Computed values

r2SCAN gives S4SnTi (space group Imma) (1/1 superlattice) a mean Ti–neighbor distance (6 nearest neighbors) of 2.455 angstrom. r2SCAN+D3(BJ) predicts that TiZrSSe3 (space group Pm) has a mean Ti–neighbor distance (6 nearest neighbors) of 2.551 angstrom. r2SCAN gives Ca2HfSb4Ti (space group P2/m) (1/1 superlattice) a mean Ti–neighbor distance (6 nearest neighbors) of 2.854 angstrom and a mean Hf–neighbor distance (6 nearest neighbors) of 2.908 angstrom. HSE06 gives O4TiZr (space group P2_1/m) (4/4 superlattice) a mean Ti–neighbor distance (6 nearest neighbors) of 1.985 angstrom and a mean Zr–neighbor distance (6 nearest neighbors) of 2.085 angstrom.